Ta2Ir2Al (space group #127)
functional: WC
N(E) within ~0.2 eV of E_F: 0.509 states/eV per atom

Ca2La2Pd2CuAg (space group #8), at 1 GPa
functional: r2SCAN+SOC
N(E) within ~0.2 eV of E_F: 0.663 states/eV per atom

LiRuPb2O6 (space group R3)
functional: GGA-PBEsol
N(E) within ~0.2 eV of E_F: 0.397 states/eV per atom
spin polarization near E_F: 16.78 %

MgCo6GaC2 (space group #225), spins ferromagnetic
functional: r²SCAN
N(E) within ~0.2 eV of E_F: 0.412 states/eV per atom
spin polarization near E_F: 4.70 %
maximum site-projected spin moment: 1.045 μ_B

Sc2RuPt (space group #225)
functional: r²SCAN
N(E) within ~0.2 eV of E_F: 0.261 states/eV per atom
avg. Fermi velocity v_F: 5.500 10⁵ m/s
Hill shear modulus: 64.43 GPa
Hill-averaged Young's modulus: 170.2 GPa
c11: 233.9 GPa
c12: 120.9 GPa

GaCoF6 (space group R-3), at 2.5 GPa
functional: DFT-LDA
N(E) within ~0.2 eV of E_F: 0.890 states/eV per atom
spin polarization near E_F: -99.91 %
maximum site-projected spin moment: 3.041 μ_B

TiMoS2Se2 (space group P3m1)
functional: rVV10
N(E) within ~0.2 eV of E_F: 0.322 states/eV per atom

Zr3Co2NiSi3 (space group #156)
functional: r2SCAN+rVV10
N(E) within ~0.2 eV of E_F: 0.269 states/eV per atom